Computed values

free-standing (001) slab of tetragonal (P42/nmc) HfO2 with 4 cation layers, Miller indices refer to a 3.6 × 3.6 × 5.2 Å cell, 2 O per 25 Å² cell on each surface replaced by 2 F each; PBEsol on r2SCAN+rVV10 geometries (remark: not checked against measurements; the film left that phase as it relaxed, and what it became depends on the search); area-normalized excess energy ΔE/2A (average of both faces, relative to the crystal and free HF and H2O at 0 K): -1.339 J/m²; energy with respect to the bulk monoclinic (P21/c) phase and isolated HF and H2O molecules at 0 K: -396.4 meV per cation
freestanding (001)-oriented Hf0.5Zr0.5O2 thin film 6 cation layers thick, cut from the ferroelectric orthorhombic Pca2_1 phase, polar axis ∥ c, alternating Hf/Zr planes, 1 HF added per face per 26 Å², +/− faces from as-cut P; HSE06 on r2SCAN+rVV10 geometries (remark: not checked against measurements; the film left that phase as it relaxed, and what it became depends on the search); surface excess energy per unit area relative to the parent crystal and gaseous HF at 0 K, averaged over both sides: -0.014 J/m²; energy with respect to the bulk monoclinic (P21/c) phase and isolated HF at 0 K: 63.3 meV per cation
freestanding ZrO2 membrane with (100) faces and 6 cation layers, derived from the centrosymmetric Pbcn polymorph, orientation given for a 5.0 × 5.6 × 5.2 Å bulk cell, uncapped film at its equilibrium in-plane lattice constants, areas referred to the as-cut film; LDA on r2SCAN+rVV10 geometries (remark: not checked against measurements; the Pbcn crystal isn't quite a minimum; the film left that phase as it relaxed, and what it became depends on the search); slab energy in excess of the bulk crystal divided by the total area of both surfaces: 1.074 J/m²; relative energy ΔE referenced to monoclinic P21/c bulk: 523.2 meV per cation; magnitude of the vacuum potential step across the slab: 0.00 eV